ordered Ga0.4Al0.6As (space group Cm, #8), (010) facet, 8.0-Å-thick slab; r2SCAN+D3(BJ); ionization potential: 5.5 eV
Ti3SiO8 (space group Cm, #8), neutral missing Ti atom (5-fold site), cell size N_atoms = 36; DFT (PBEsol); net spin moment of the cell: 2 μB; largest spin moment on one atom: 1.046 μB
MgAg2TeSe4 (space group Imma, #74), neutral missing Mg atom, cell size N_atoms = 32; DFT (PBEsol); density of states within about 0.4 eV of the Fermi level: 0.389 states/eV per atom
Sc4InBiN2 (scandium indium bismuth nitride) (space group P-6m2, #187); DFT-LDA; density of states within about 0.2 eV of the Fermi level: 0.503 states/eV per atom
Be3Mn4Si3O12Se (space group P-43n, #218); TASK (remark: not the ground state); net moment: 0.9 μB per atom
SrCaRuCuZn6 (space group Cm, #8); r2SCAN meta-GGA; mean distance from Sr to its 22 nearest neighbours: 3.644 Å; mean distance from Ca to its 22 nearest neighbours: 3.651 Å
Bi3Te2S (space group P-3m1, #164), Pt replacing Bi (next to 3 S), sublattice concentration 1/18; rev-vdW-DF2 (remark: doubtful: it includes the strain energy of another functional's geometry); substitution energy: 1.4 eV
Sr2CaI6 (strontium calcium iodide), Te replacing I (next to 2 Ca and 1 Sr) in a sheet, sublattice concentration 1/18; HSE06 hybrid DFT; lattice constant a: 4.803 Å; lattice constant b: 24.45 Å; height between the outermost atoms: 3.721 Å; mean distance from the doped site to its 3 nearest neighbours: 3.197 Å; change in area per atom: 1.154 %